DFT results

the reaction H2* → 2 H* on Mo(321) precovered with 1.8 PhEt per nm², 1.67 nm² cell, PhEt: ethylbenzene / rev-vdW-DF2 / breaking H–H bond length in the transition state 1.02 Å / imaginary frequency of the transition state (magnitude, rigid slab) 434 1/cm / net Bader charge of the adsorbate at the transition state -0.31 e
moly disilicide (MoSi₂) (I4/mmm, #139), Hf diffusion via vacancies, Mo sublattice, paired with V_Mo, rich limits at the elemental references or the onset of spontaneous vacancy formation, other compounds not considered / RPBE on r2SCAN geometries (remark: the same calculation in r2SCAN missed its lab check; may not be converged with the cell's size; an upper bound; diffusion in real samples may be far faster) / diffusion activation energy at the equilibrium vacancy concentration under Mo-rich conditions 9.17 eV / diffusion activation energy at the equilibrium vacancy concentration under Si-rich conditions 7.79 eV